Computed values

Crystal  Symmetry  Theory  Result
zirconium zinc tin carbide Zr4ZnSnC2  No. 187  r2SCAN meta-GGA  mean Zr Bader volume 14.3 Å^3; mean Zn Bader volume 25.0 Å^3; mean Sn Bader volume 28.7 Å^3; mean C Bader volume 14.8 Å^3
Pd2Ni2ZrHf2As4  No. 6  r2SCAN meta-GGA  mean Hf Bader volume 13.5 Å^3; mean Zr Bader volume 14.1 Å^3; mean Ni Bader volume 12.7 Å^3; mean Pd Bader volume 18.5 Å^3; mean As Bader volume 20.9 Å^3